DFT results

When the scandium-fluorine pair (Sc<sub>Hf</sub>–F<sub>O</sub>) in ordered Hf<sub>0.5</sub>Zr<sub>0.5</sub>O<sub>2</sub> (space group Pc) (polar orthorhombic phase, Hf and Zr in alternate (001) planes, charge -1, spin 1/2, on the O site with 2 Hf and 1 Zr at a mean 2.11 Å, about C1 symmetry, nucleus: O with 2 Hf at 2.13 to 2.27 Å and 2 Zr at 2.14 to 2.17 Å, 2.17 Å from the atom with the most spin) is calculated with DD-PBE0 on HSE06 geometries, the ¹⁷O isotropic hyperfine coupling constant is -6.13 MHz, the ¹⁷O anisotropic hfi parameter (A∥ − a)/2 is -5.34 MHz, the nuclear quadrupole coupling constant of ¹⁷O is 1.19 MHz and the N↑ − N↓ in the atom's Voronoi cell is 0.068 electrons.
When a Zn atom (bonded to 4 O at 1.89 to 2.03 Å) in Ga-Zn-O in the amorphous phase (Ga:Zn at. ratio 1:5) (sample 3, generated by quenching, no defect introduced) is calculated with LAK on r²SCAN geometries (remark: such values missed their lab check; a learned potential made the glass; the sign means little, as η is near 1), the ⁶⁷Zn quadrupole coupling constant (C_Q) is 15.6 MHz.